When tungsten silicide (P6/mmm) is calculated with DFT (LDA) (remark: doubtful: it includes the strain energy of another functional's geometry), the relative energy E_rel vs. the MoSi₂-type polymorph is 700.9 meV/atom.